Computed values

[r2SCAN] Cu2MnGeS4 (space group Pmn21), (010) surface, ending in 2 S over 2 Cu, from the bulk band edges: E_vac − E_VBM = 5.3 eV
[HSE06] In3 Sc2 Se6 Y1 (space group C2/m), (131) surface plane, terminated by 2 Se, with YSc2In3Se2 beneath, from the bulk band edges: E_vac − E_VBM = 3.6 eV
[r²SCAN+U] SrMnF4 (space group I41/a), (001) surface, ending in 2 F over SrMn, from the bulk band edges: E_vac − E_VBM = 7.1 eV
[r2SCAN] SrMg2O3 (space group Immm), (011) surface, ending in half a plane of Sr over O, from the bulk band edges: E_vac − E_VBM = 3.7 eV
[HSE06] ordered Ba2SiTe2.5Se1.5 (space group P1), (100) surface plane, terminated by a half-occupied layer of Se, with Ba2SiTe2 beneath, from the bulk band edges: E_vac − E_VBM = 5.6 eV
[HSE06] gillespite-type CaCrSi4O10, (001) surface plane, terminated by a half-occupied layer of Ca, with CrO4 beneath, from the bulk band edges: E_vac − E_VBM = 4.7 eV
[r2SCAN] Ca3Si2As4 (space group P21/c), (141) surface, ending in 3 Si over Si, from the bulk band edges: E_vac − E_VBM = 4.3 eV
[HSE06] La2 O5 Sn1 (space group Pnma), (001) surface plane, O-terminated, with O and Sn beneath, from the bulk band edges: E_vac − E_VBM = 6.6 eV